Computed values

compound & symmetry & case & theory & remark & formation energy [eV per atom] \\
\hline
ordered Hf$_{0.25}$Zr$_{0.75}$S$_{0.5}$SeTe$_{0.5}$ & - & two-dimensional crystal & rev-vdW-DF2 & - & -1.2 \\
Bi$_2$AsSbSe$_3$Te$_3$ & - & two-dimensional crystal & SevenNet-0+D3(BJ) (machine-learned potential) & - & -0.1 \\
TiTaO$_4$ & I-4m2, no. 119 & - & PBE & - & -2.8 \\
HfNbN2 & C2/m & - & r²SCAN & doubtful: it includes the strain energy of another functional's geometry & -1.6 \\
ordered GeSb$_2$Se$_{1.5}$Te$_{2.5}$ & Cm, no. 8 & - & LDA & doubtful: it includes the strain energy of another functional's geometry & -0.1 \\
GaBAl$_4$N$_6$ & Cm, no. 8 & - & PBE+D3 & doubtful: it includes the strain energy of another functional's geometry & -1.1 \\
ordered Hf$_{0.5}$Zr$_{0.5}$Ta$_2$Nb$_3$N$_6$ & Cm, no. 8 & - & SevenNet-l3i5 (machine-learned potential) & - & -1.2 \\
VHf2NbO8 & I-4 & - & AM05 & doubtful: it includes the strain energy of another functional's geometry & -3.1 \\
In$_4$AsN$_3$ & P-43m, no. 215 & - & PBEsol & - & 0.1 \\
NbAs & I41md & - & PBE & doubtful: it includes the strain energy of another functional's geometry & -0.7 \\
Ca4Mg3PbGe4 & P-43m & - & SevenNet-l3i5 (machine-learned potential) & - & -0.5 \\
Zr$_3$WRu$_2$Si$_3$ & Amm2, no. 38 & - & PBEsol & - & -0.9 \\